Hf2WN in Immm
functional: LDA
formation energy per atom: -0.91 eV atom⁻¹